DFT results

compound & symmetry & case & method & remark & result \\
\hline
bare β-Si3N4(0001) & - & Si atom (bonded to H and 3 N, and to N of the surface) of intact adsorbed SiH(NMe2)3, coverage 0.67 per nm² & r2SCAN on r2SCAN+rVV10 geometries & the surface is metastable, as it has a lower form; at best metastable, as a reacted form is lower & ground-state q$_{Bader}$(Si) 2.90 e; net Bader charge of the core-ionized silicon atom, core-hole charge included 2.40 e; ΔN$_{Bader}$ of the adsorbate (core-hole state minus ground state, overestimates charge transfer) 0.30 \\
HfB2 & P6/mmm & Si migration by the vacancy mechanism, on Hf's site, paired with a vacancy of Hf & r2SCAN & - & Q$_{Bader}$(Si), lowest-energy state 1.43 e; magnetic moment of Si in the lowest-energy state 0 μ_B; relaxation volume in the lowest-energy state -2.5 Å3; shortest Si-B distance in the lowest-energy state 2.01 angstrom \\
clean Ge(100)-p(2×2) with buckled dimers & - & Si atom (in C4H13N2Si; bonded to H and 2 N, and to Ge of the surface) of the adsorbed product of the step SiH(NMe2)3 → SiH(NMe2)2* + NMe2*, 0.78 nm⁻² coverage & r2SCAN on r2SCAN+rVV10 geometries & the product may have lower forms & ground-state q$_{Bader}$(Si) 2.19 e; net Bader charge of the core-ionized silicon atom, core-hole charge included 1.62 e; ΔN$_{Bader}$ of the adsorbate (core-hole state minus ground state, overestimates charge transfer) 0.73 \\
clean (001)-oriented C54 TiSi$_{2}$ surface & - & surface Si atom (bonded to Si and 4 Ti, and to Ti of the adsorbate; level with the adsorbate-free surface's top heavy atom) beside reacted Ti(NEtMe)4 (split into C9H24N3Ti (on Si and Ti) and C3H8N (on Ti)), 0.64 nm⁻² coverage & r2SCAN on r2SCAN+rVV10 geometries & the thin slab distorts; the surface is metastable, as it has a lower form; other products may be lower & ground-state q$_{Bader}$(Si) -0.81 e; net Bader charge of the core-ionized silicon atom, core-hole charge included -1.25 e \\
(NH$_{2}$ + H)/Si(100)-(2×1) (one pair per dimer, all NH$_{2}$ on one side of the row) & - & surface Si atom (bonded to N and Si, and to F and N of the adsorbate; 0.4 Å below the adsorbate-free surface's top heavy atom) beside reacted NF3 (split into N (on Si) and 3 × F (on Si)), 0.85 nm⁻² coverage & r2SCAN on r2SCAN+rVV10 geometries & other products may be lower & ground-state q$_{Bader}$(Si) 2.35 e; net Bader charge of the core-ionized silicon atom, core-hole charge included 2.00 e \\
(2×2)-O_fcc/Ir(111) at θ_O = 0.25 & - & Si atom (bonded to 4 Br, and to O and Ir of the surface) of intact adsorbed SiBr4, 0.98 nm⁻² coverage & r2SCAN on r2SCAN+rVV10 geometries & at best metastable, as a reacted form is lower & ground-state q$_{Bader}$(Si) 2.32 e; net Bader charge of the core-ionized silicon atom, core-hole charge included 1.38 e; ΔN$_{Bader}$ of the adsorbate (core-hole state minus ground state, overestimates charge transfer) 1.19 \\
clean monoclinic HfO$_{2}$(001) slab & - & Si atom (in C3H9Si; bonded to 3 C, and to O of the surface) of reacted SiMe3(NHSiMe3) (split into C3H10NSi (on Hf) and C3H9Si (on O)), 0.95 nm⁻² coverage & r2SCAN on r2SCAN+rVV10 geometries & the surface is metastable, as it has a lower form; other products may be lower & ground-state q$_{Bader}$(Si) 2.90 e; net Bader charge of the core-ionized silicon atom, core-hole charge included 2.20 e; ΔN$_{Bader}$ of the adsorbate (core-hole state minus ground state, overestimates charge transfer) 0.26 \\
corundum (Al$_{2}$O$_{3}$) & - & Si–Hf complex (Si$_\text{Al}$–Hf$_\text{Al}$), charge -2, atom: Si with 3 O at 1.94 Å and 1 Al at 2.37 Å, part of the defect & r2SCAN & - & Si Bader charge q (ground state) 0.58 e \\